DFT results

r2SCAN run on Zr11Co4Cu9 (Cmmm) finished: volume per atom = 16 Å^3/atom
r2SCAN run on Na3Ca2TeO6 (C2/m) finished: volume per atom = 13 Å^3/atom
r²SCAN+rVV10 run on YScSe3 (R3) finished: volume per atom = 27 Å^3/atom
r²SCAN+rVV10 run on SrIn2As2 (P2/m) finished: volume per atom = 28 Å^3/atom
r2SCAN run on Li4SrBr6 (Cmcm) finished: volume per atom = 24 Å^3/atom
r2SCAN run on La6In5Ge (Cmmm) finished: volume per atom = 30 Å^3/atom
r2SCAN run on Mg2Co3Ga (R-3m) finished: volume per atom = 14 Å^3/atom
r2SCAN run on CoNiPd4 (C2/m) finished: volume per atom = 14 Å^3/atom
r²SCAN+rVV10 run on C16H10AgClN4O6 (P-1) finished: volume per atom = 11 Å^3/atom
r²SCAN+rVV10 run on C16H12N2S2 (P21/m) finished: volume per atom = 10 Å^3/atom
r²SCAN+U run on Sc3VO6 (R-3) finished: volume per atom = 12 Å^3/atom
r²SCAN+rVV10 run on BaPtBi (P-6m2) finished: volume per atom = 31 Å^3/atom